DFT results

[GW (G0W0 from PBE)] zincblende CuI: calculated band-gap energy = 1.69 eV; vs experimental value: band gap 2.95 eV (298 K)